crystal & case & method & remark & result \\
\hline
a-Al2Hf2O7/InGaAs2 gate stack & - & r²SCAN with hybrid band edges, after melting in r²SCAN & this method failed its lab check & conduction-band offset (Al2Hf2O7 minus InGaAs2) 3.178 eV; valence-band offset (InGaAs2 minus Al2Hf2O7) 2.944 eV \\
B2 TiRe(110) on top of tetragonal AgInSe2(110) & - & r²SCAN+rVV10 with HSE06 band edges & this method failed a lab check: a barrier's change between two metals on one substrate & φBn -0.40 eV; φBp 1.28 eV \\
Au(001)/Sr-terminated SrHfO3(010) stack & - & r²SCAN+rVV10 with HSE06 band edges & - & φBn 3.40 eV \\
N impurity on the Si site at the interface between C54-phase TiSi2(010) and Si(001) & 1.35×10¹⁴ per cm² & r2SCAN & another sort of site lies lower; a nearly equal site gives another shift; an idealized interface; this method failed its lab check & electron SBH 0.53 eV; Schottky barrier height to p-type material, φBp 0.25 eV \\
Ga(010)/polar orthorhombic hafnia-type ZrO2(110) stack & - & r²SCAN+rVV10 with HSE06 band edges & - & φBn 1.81 eV \\
P-3m1 Co2AlSi2(01-11) on F-43m LiAlSi(100) & - & r²SCAN+rVV10 with HSE06 band edges & this method failed a lab check: a barrier's change between two metals on one substrate & φBn 0.28 eV; φBp 0.18 eV \\
TaS2 contact to single-layer h-BN & - & r²SCAN+rVV10 with HSE06 band edges & - & φBn 4.925 eV; φBp 0.695 eV \\
NbSi2/AlN(10-10) Schottky contact & - & r²SCAN with HSE06 band edges & this method failed its lab check & φBn 2.10 eV; φBp 3.51 eV \\